Simulation summary

At the r²SCAN+rVV10 level, Cu2Hg2SiSe5 in C2221 shows a ΔEf of -0.3 eV atom⁻¹.

According to r²SCAN+rVV10, GaAsO4 in Pnc2, No. 30 has a ΔEf of -1.7 eV atom⁻¹. Experiment gives GaAsO4 (P3121) a formation enthalpy of -240.6 kcal/mol (298 K).

According to r²SCAN+rVV10, Fe4VSe5 in P21/m, No. 11 has a ΔEf of -0.5 eV atom⁻¹.

According to r2SCAN, NbFeC2 in R-3m, No. 166 has a ΔEf of 0.1 eV atom⁻¹.

According to r2SCAN, Cu22BeAl4 in F-43m, No. 216 has a ΔEf of -0.1 eV atom⁻¹.

According to r²SCAN+rVV10, Sc2SbS5 in C2/m, No. 12 has a ΔEf of -1.4 eV atom⁻¹.

At the r2SCAN level, Ni4Pd4Ag in I4/mmm, No. 139 shows a ΔEf of 0.0 eV atom⁻¹.

At the r²SCAN+U+rVV10 level, Cu2TiO4 in P-1 shows a ΔEf of -1.9 eV atom⁻¹.